Ga-Zn-O in the amorphous phase (Ga:Zn at. ratio 1:5), Zn atom (bonded to 4 O; 3.33 Å from the defect) at an O vacancy holding one H (charge -1; as H on metal; the missing O was bonded to 1 Ga and 2 Zn; nearest metals Ga at 1.5 Å, Zn at 1.5 Å, Zn at 1.9 Å, Zn at 3.1 Å and Zn at 3.2 Å) / LAK on r2SCAN geometries (remark: such values missed their lab check; a learned potential made the glass; it may ionize in a larger cell; metals trap two of the electrons, and in HSE06 such forms are almost never as stable as charge +1) / quadrupole coupling C_Q of ⁶⁷Zn -25.5 MHz
amorphous In-Zn oxide (In:Zn = 1:2), Zn atom (bonded to 4 O; 2.73 Å from the defect) at an O vacancy holding two H (charge +2; as one H on metal and a hydroxyl; the missing O was bonded to 1 In and 3 Zn; nearest metals Zn at 1.7 Å, In at 1.9 Å, Zn at 2.2 Å, Zn at 2.7 Å and In at 3.3 Å) / LAK on r2SCAN geometries (remark: such values missed their lab check; a learned potential made the glass; the sign means little, as η is near 1) / quadrupole coupling C_Q of ⁶⁷Zn 11.5 MHz
Ga-Zn-O in the amorphous phase (Ga:Zn at. ratio 1:2), Zn atom (bonded to 3 O; to 4 O without the defect; 1.61 Å from the defect) at an O vacancy (charge 0; the missing O was bonded to 1 Ga and 3 Zn; nearest metals Zn at 1.6 Å, Zn at 1.7 Å, Ga at 1.8 Å, Zn at 2.3 Å and Zn at 3.5 Å) / r2SCAN (remark: such values missed their lab check; a learned potential made the glass; the sign means little, as η is near 1) / quadrupole coupling C_Q of ⁶⁷Zn -16.2 MHz / field-gradient asymmetry η 0.97
amorphous multicomponent oxide with In, Ga and Zn cations in a mole ratio of 1:1:4, Zn atom (neighbours O at 1.96, 1.97 and 2.04 Å; H at 1.59 Å; nearest metal Zn at 3.02 Å; 1.59 Å from the defect) at interstitial H (charge -1; as H on metal; nearest metals Zn at 1.6 Å, Ga at 2.2 Å, Ga at 2.6 Å, Ga at 3.0 Å and Zn at 3.1 Å) / r2SCAN (remark: such values missed their lab check; a learned potential made the glass; usually not the lowest form at this charge; includes a lasting rearrangement of the glass) / quadrupole coupling C_Q of ⁶⁷Zn -20.0 MHz / field-gradient asymmetry η 0.28
In-Zn-O in the amorphous phase (In:Zn at. ratio 1:5), Zn atom (bonded to 4 O; to 5 O without the defect; 2.29 Å from the defect) at interstitial H (charge -1; as a hydroxyl; nearest metals Zn at 2.3 Å, Zn at 2.3 Å, Zn at 2.5 Å, Zn at 2.5 Å and In at 2.6 Å) / HSE06 on r2SCAN geometries (remark: such values missed their lab check; a learned potential made the glass; it may ionize in a larger cell; metals trap two of the electrons, and in HSE06 such forms are almost never as stable as charge +1; the sign means little, as η is near 1) / quadrupole coupling C_Q of ⁶⁷Zn -22.1 MHz
Ga-Zn-O in the amorphous phase (Ga:Zn at. ratio 2:1), Zn atom (bonded to 4 O at 1.96 to 2.05 Å), quenched sample no. 4, free of defects / r2SCAN (remark: such values missed their lab check; a learned potential made the glass; the sign means little, as η is near 1) / quadrupole coupling C_Q of ⁶⁷Zn -17.1 MHz / field-gradient asymmetry η 0.98
Ga-Zn-O in the amorphous phase (Ga:Zn at. ratio 1:1), Zn atom (bonded to 4 O; 3.68 Å from the defect) at an O vacancy (charge 0; the missing O was bonded to 3 Ga; nearest metals Ga at 1.6 Å, Ga at 1.7 Å, Ga at 2.4 Å, Zn at 3.0 Å and Zn at 3.4 Å) / LAK on r2SCAN geometries (remark: such values missed their lab check; a learned potential made the glass; the sign means little, as η is near 1) / quadrupole coupling C_Q of ⁶⁷Zn 29.1 MHz
amorphous In-Ga-Zn oxide (In:Ga:Zn = 5:1:6), Zn atom (bonded to 4 O; 3.24 Å from the defect) at an O vacancy (charge +2; the missing O was bonded to 2 In and 1 Ga; nearest metals Ga at 1.8 Å, In at 2.4 Å, In at 2.6 Å, Zn at 3.2 Å and In at 3.5 Å) / LAK on r2SCAN geometries (remark: such values missed their lab check; a learned potential made the glass) / quadrupole coupling C_Q of ⁶⁷Zn 30.2 MHz
amorphous In-Ga-Zn oxide (In:Ga:Zn = 3:2:1), Zn atom (bonded to 4 O; to 5 O without the defect; 3.54 Å from the defect) at interstitial H (charge -1; as H on metal; nearest metals Zn at 1.6 Å, In at 1.9 Å, In at 2.8 Å, Ga at 3.1 Å and In at 3.4 Å) / LAK on r2SCAN geometries (remark: such values missed their lab check; a learned potential made the glass; usually not the lowest form at this charge; includes a lasting rearrangement of the glass) / quadrupole coupling C_Q of ⁶⁷Zn 20.5 MHz
amorphous multicomponent oxide with In, Ga and Zn cations in a mole ratio of 3:1:2, Zn atom (bonded to 4 O; 2.84 Å from the defect) at interstitial H (charge +1; as a hydroxyl; nearest metals Zn at 2.3 Å, Zn at 2.5 Å, Zn at 2.8 Å, Ga at 3.1 Å and Zn at 3.1 Å) / r2SCAN (remark: such values missed their lab check; a learned potential made the glass) / quadrupole coupling C_Q of ⁶⁷Zn 12.8 MHz / field-gradient asymmetry η 0.79
amorphous multicomponent oxide with In, Ga and Zn cations in a mole ratio of 1:1:2, Zn atom (bonded to 4 O at 1.90 to 2.01 Å), quenched sample no. 7, free of defects / HSE06 on r2SCAN geometries (remark: such values missed their lab check; a learned potential made the glass) / quadrupole coupling C_Q of ⁶⁷Zn 13.3 MHz
amorphous In-Ga-Zn oxide (In:Ga:Zn = 2:1:3), Zn atom (bonded to 4 O; 3.82 Å from the defect) at interstitial H (charge -1; as H on metal; nearest metals Ga at 1.6 Å, Zn at 1.9 Å, Zn at 3.1 Å, In at 3.2 Å and In at 3.3 Å) / r2SCAN (remark: such values missed their lab check; a learned potential made the glass; usually not the lowest form at this charge; includes a lasting rearrangement of the glass) / quadrupole coupling C_Q of ⁶⁷Zn 30.6 MHz / field-gradient asymmetry η 0.44
Ga-Zn-O in the amorphous phase (Ga:Zn at. ratio 5:1), Zn atom (bonded to 4 O; 3.82 Å from the defect) at an O vacancy holding two H (charge 0; as two H on metals; the missing O was bonded to 3 Ga; nearest metals Ga at 1.9 Å, Ga at 2.1 Å, Ga at 2.6 Å, Ga at 3.0 Å and Ga at 3.4 Å) / r2SCAN (remark: such values missed their lab check; a learned potential made the glass) / quadrupole coupling C_Q of ⁶⁷Zn 38.9 MHz / field-gradient asymmetry η 0.80
amorphous In-Zn oxide (In:Zn = 1:3), Zn atom (bonded to 4 O; 3.23 Å from the defect) at interstitial H (charge -1; as a hydroxyl; nearest metals Zn at 2.4 Å, Zn at 2.9 Å, In at 2.9 Å, Zn at 2.9 Å and In at 3.0 Å) / HSE06 on r2SCAN geometries (remark: such values missed their lab check; a learned potential made the glass; it may ionize in a larger cell; metals trap two of the electrons, and in HSE06 such forms are almost never as stable as charge +1; includes a lasting rearrangement of the glass) / quadrupole coupling C_Q of ⁶⁷Zn 26.4 MHz
amorphous multicomponent oxide with In, Ga and Zn cations in a mole ratio of 2:3:1, Zn atom (bonded to 4 O; 3.45 Å from the defect) at an O vacancy (charge 0; the missing O was bonded to 2 Ga and 1 Zn; nearest metals Ga at 1.6 Å, Ga at 1.7 Å, Zn at 2.7 Å, Ga at 3.4 Å and Zn at 3.5 Å) / r2SCAN (remark: such values missed their lab check; a learned potential made the glass; the sign means little, as η is near 1) / quadrupole coupling C_Q of ⁶⁷Zn 12.7 MHz / field-gradient asymmetry η 0.97
amorphous multicomponent oxide with In, Ga and Zn cations in a mole ratio of 1:3:6, Zn atom (bonded to 4 O at 1.90 to 2.06 Å), quenched sample no. 7, free of defects / r2SCAN (remark: such values missed their lab check; a learned potential made the glass) / quadrupole coupling C_Q of ⁶⁷Zn 25.0 MHz / field-gradient asymmetry η 0.70
In-Zn-O in the amorphous phase (In:Zn at. ratio 2:1), Zn atom (neighbours O at 1.96, 2.07, 2.14 and 2.16 Å; H at 1.82 Å; nearest metal Zn at 2.96 Å; 1.82 Å from the defect) at two interstitial H from a split H2 (charge 0; as one H on metal and a hydroxyl; the metals nearest to either H are Zn at 1.8 Å, In at 2.0 Å, Zn at 2.5 Å, In at 2.6 Å and In at 2.6 Å) / r2SCAN (remark: such values missed their lab check; a learned potential made the glass; the sign means little, as η is near 1) / quadrupole coupling C_Q of ⁶⁷Zn -20.1 MHz / field-gradient asymmetry η 0.99
amorphous multicomponent oxide with In, Ga and Zn cations in a mole ratio of 2:1:2, Zn atom (bonded to 4 O; 3.90 Å from the defect) at an O vacancy holding one H (charge +1; as H on metal; the missing O was bonded to 1 In and 3 Zn; nearest metals Zn at 1.9 Å, Zn at 2.3 Å, Zn at 2.5 Å, In at 2.8 Å and Zn at 3.8 Å) / HSE06 on r2SCAN geometries (remark: such values missed their lab check; a learned potential made the glass) / quadrupole coupling C_Q of ⁶⁷Zn 15.6 MHz
In-Zn-O in the amorphous phase (In:Zn at. ratio 1:1), Zn atom (bonded to 4 O; 3.14 Å from the defect) at interstitial H (charge -1; as H on metal; nearest metals Zn at 1.7 Å, Zn at 1.8 Å, Zn at 2.8 Å, Zn at 3.1 Å and In at 3.5 Å) / HSE06 on r2SCAN geometries (remark: such values missed their lab check; a learned potential made the glass; usually not the lowest form at this charge) / quadrupole coupling C_Q of ⁶⁷Zn 12.6 MHz
amorphous multicomponent oxide with In, Ga and Zn cations in a mole ratio of 1:3:2, Zn atom (bonded to 4 O; 3.52 Å from the defect) at an O vacancy holding one H (charge +1; as H on metal; the missing O was bonded to 2 In and 1 Ga; nearest metals In at 1.9 Å, In at 2.1 Å, Ga at 2.8 Å, Zn at 3.3 Å and Ga at 3.4 Å) / LAK on r2SCAN geometries (remark: such values missed their lab check; a learned potential made the glass) / quadrupole coupling C_Q of ⁶⁷Zn 24.0 MHz
amorphous InGaZnO4 (cooled at 3 K/ps), Zn atom (with a share of the trapped electrons; neighbours O at 1.96, 2.07 and 2.16 Å; nearest metal Ga at 2.42 Å; 1.78 Å from the defect) at an O vacancy with one H 2.2 Å away (charge -1; as H on metal; the missing O was bonded to 1 In, 1 Ga and 2 Zn; the metals nearest to the vacant site are Ga at 1.7 Å, Zn at 1.8 Å, Zn at 2.3 Å, In at 2.4 Å and Zn at 2.9 Å) / r2SCAN (remark: such values missed their lab check; a learned potential made the glass; metals trap two of the electrons, and in HSE06 such forms are almost never as stable as charge +1) / quadrupole coupling C_Q of ⁶⁷Zn 23.3 MHz / field-gradient asymmetry η 0.69
amorphous multicomponent oxide with In, Ga and Zn cations in a mole ratio of 3:1:1, Zn atom (bonded to 4 O at 1.96 to 1.98 Å), quenched sample no. 5, free of defects / r2SCAN (remark: such values missed their lab check; a learned potential made the glass) / quadrupole coupling C_Q of ⁶⁷Zn 16.9 MHz / field-gradient asymmetry η 0.88
amorphous multicomponent oxide with In, Ga and Zn cations in a mole ratio of 2:1:1, Zn atom (bonded to 4 O; 2.65 Å from the defect) at an O vacancy with one H 3.1 Å away (charge -1; as H on metal; the missing O was bonded to 1 Ga and 2 Zn; the metals nearest to the vacant site are Zn at 1.6 Å, Ga at 1.6 Å, Zn at 2.2 Å, Zn at 2.6 Å and In at 3.3 Å) / HSE06 on r2SCAN geometries (remark: such values missed their lab check; a learned potential made the glass; the structure isn't a minimum in HSE06; it may ionize in a larger cell; metals trap two of the electrons, and in HSE06 such forms are almost never as stable as charge +1) / quadrupole coupling C_Q of ⁶⁷Zn 40.4 MHz
In-Zn-O in the amorphous phase (In:Zn at. ratio 5:1), Zn atom (bonded to 5 O; 3.18 Å from the defect) at an O vacancy (charge +2; the missing O was bonded to 2 In and 1 Zn; nearest metals Zn at 2.3 Å, In at 2.5 Å, In at 2.9 Å, Zn at 3.2 Å and In at 3.2 Å) / r2SCAN (remark: such values missed their lab check; a learned potential made the glass; the sign means little, as η is near 1) / quadrupole coupling C_Q of ⁶⁷Zn 11.4 MHz / field-gradient asymmetry η 0.96